{"compound": "BaPb2TeO6", "space_group": "C2/m", "method": "r2SCANh", "E_form [eV atom⁻¹]": -1.64}
{"compound": "MgGaAlO₄", "space_group": "#74", "method": "r2SCAN", "E_form [eV atom⁻¹]": -2.82}
{"compound": "HfI2Br2", "space_group": "P2/c", "method": "r2SCAN+rVV10", "E_form [eV atom⁻¹]": -1.29}
{"compound": "CeNb₃O₉", "space_group": "#65", "method": "r2SCAN", "E_form [eV atom⁻¹]": -3.11}
{"compound": "COS", "space_group": "#160", "method": "r2SCAN+rVV10", "E_form [eV atom⁻¹]": -0.53}
{"compound": "SrLaTiMoO₆", "space_group": "#7", "method": "r2SCAN", "E_form [eV atom⁻¹]": -3.13}
{"compound": "LaC9", "space_group": "P-3m1", "method": "r2SCAN+rVV10", "E_form [eV atom⁻¹]": -0.10}
{"compound": "delafossite AgInO2", "space_group": "R-3m", "method": "r2SCAN+rVV10", "E_form [eV atom⁻¹]": -1.27}
{"compound": "Rb₂P₂S₆", "space_group": "#71", "method": "HSEsol", "E_form [eV atom⁻¹]": -0.77}
{"compound": "PbSnSe₂", "space_group": "#26", "method": "r2SCAN+rVV10", "E_form [eV atom⁻¹]": -0.56}
{"compound": "Ag₃Ni₂F₇", "space_group": "#71", "method": "r2SCAN+U", "E_form [eV atom⁻¹]": -1.71}
{"compound": "BaCo₂Si₂", "space_group": "#139", "method": "PBEsol", "E_form [eV atom⁻¹]": -0.52}
{"compound": "pyrite-type PtBi₂", "space_group": "#205", "method": "r2SCAN+rVV10", "E_form [eV atom⁻¹]": -0.27}
{"compound": "Li₂BaMg₂Ge₂", "space_group": "#166", "method": "PBE", "E_form [eV atom⁻¹]": -0.44}
{"compound": "BaReN₂", "space_group": "#123", "method": "r2SCAN", "E_form [eV atom⁻¹]": -0.57}
{"compound": "Na2Mn3Cl8", "space_group": "R-3m", "method": "r2SCAN+U", "E_form [eV atom⁻¹]": -1.78}